Simulation summary

- ScNbN2Br2, C_N defect (site 2 of 2) in a sheet, 12.5% C-doped: PBE (remark: doubtful: the moment doesn't fit the electron count, so bands are partly filled on this k-mesh) net spin moment of the cell 0.559 μB, largest spin moment on one atom 0.281 μB
- cubic SrHfO3 (Pm-3m), Bi substituting for Hf, 1 in 8: PBEsol (remark: doubtful) net spin moment of the cell 0.407 μB, largest spin moment on one atom 0.099 μB
- ordered Ga0.5Al0.5B2N3 (Cm, No. 8), Pb_Al defect, substituted fraction x = 1/6: PBEsol net spin moment of the cell 0.999 μB, largest spin moment on one atom 0.214 μB
- 2H-SiC (P63mc), neutral Si vacancy, 48-atom cell: HSE06 net spin moment of the cell 2 μB, largest spin moment on one atom 0.340 μB
- AgTlSe (Pnma), Sb substituting for Se, 1 in 8: LDA (remark: doubtful) net spin moment of the cell 0.006 μB, largest spin moment on one atom 0.002 μB
- BiSbTe3, Bi_Te^{×} defect (next to 2 Bi and 1 Sb) in a sheet, supercell of 20 atoms: SCAN (remark: doubtful: the moment doesn't fit the electron count, so bands are partly filled on this k-mesh) net spin moment of the cell 0.833 μB, largest spin moment on one atom 0.102 μB
- SiCO4 (C2221), B substituting for C, 1 in 4: PBE net spin moment of the cell 0.965 μB, largest spin moment on one atom 0.100 μB
- B4 ZnO, P_O defect, substituted fraction x = 1/18: LDA net spin moment of the cell 0.994 μB, largest spin moment on one atom 0.419 μB
- GeSi2 (Cm), neutral Si vacancy (site 2 of 8), 36-atom cell: PBEsol (remark: doubtful) net spin moment of the cell 0.253 μB, largest spin moment on one atom 0.033 μB
- MgZnO2 (R3m), neutral Mg vacancy, 28-atom cell: PBE net spin moment of the cell 1.999 μB, largest spin moment on one atom 0.305 μB
- SnGeSi (P3m1, No. 156), P_Si defect (site 2 of 4), substituted fraction x = 1/12: LDA (remark: doubtful) net spin moment of the cell 0.015 μB, largest spin moment on one atom 0.001 μB
- SnSiO4 (Cmmm), N substituting for O (4-fold site), 6.25% N: PBEsol net spin moment of the cell 0.999 μB, largest spin moment on one atom 0.574 μB
- C, N_C defect in a sheet, 12.5% N-doped: PBEsol (remark: doubtful) net spin moment of the cell 0.165 μB, largest spin moment on one atom 0.013 μB
- rock-salt PbTe (Fm-3m, No. 225), In_Pb defect, substituted fraction x = 1/16: HSE06 (remark: doubtful) net spin moment of the cell 1 μB
- rosiaite-type PbSb2O6, W_Sb defect, substituted fraction x = 1/12: PBEsol (remark: doubtful: the moment doesn't fit the electron count, so bands are partly filled on this k-mesh) net spin moment of the cell 0.778 μB, largest spin moment on one atom 0.224 μB
- ordered Cd0.25Hg0.25Zn0.5S (P3m1, No. 156), Mn_Zn defect (site 2 of 2), substituted fraction x = 1/8: PBEsol net spin moment of the cell 5 μB, largest spin moment on one atom 3.973 μB